Computed values

With r²SCAN, we obtain for the Si_Al defect in full-Heusler AlFeCo2 (1 out of 8) a net spin magnetisation per cell of 41.01 μB and a largest atomic spin magnetic moment of 2.977 μB.
Calculations on RbLi2AcBi2 (C2/m) with HSE06 yield an atomic volume of 34 Å3/atom.
Calculations on the Pb_In defect (12-fold site) in In6Pt4Ba (P-6m2) (1 out of 18) with r²SCAN yield a cell length a of 7.880 Å, a cell parameter along the c axis of 4.435 Å, a mean dopant-site bond length (CN = 12) of 3.190 Å and a relative variation of the volume per atom of 0.686 %.
Calculations on the P_Sn defect (next to 2 Ge and 2 Sn) in ordered Sn0.25Ge0.75 (P-1) (1 out of 8) with r²SCAN (remark: doubtful) yield a substitutional energy of 0.1 eV.
With HSE06, we obtain for the Pb_In defect (site 1 of 2) in In2HgSe2Te2 (C2) (1 out of 10) (remark: doubtful) a computed largest spacing between adjacent energy levels near the Fermi level of 0.443 eV and a net spin magnetisation per cell of 1 μB.
With HSE06, we obtain for the Tl_i (q = 0) defect in BiTlLi2Cl6 (R-3) (calculated in a cell of 30 atoms) a largest atomic shift in the host crystal of 0.586 Å.
Calculations on the (010) face of Hf3Sc2YN6 (C2/m) (4.8 Å thin film) with PBEsol yield a density of states N(E) averaged over approximately EF ± 0.2 eV of 0.441 states/eV per atom.
With rVV10, we obtain for a 2D sheet of Sb6Se2Te7 (Cm) (1-layer) a cleavage energy of 0.4 J m⁻².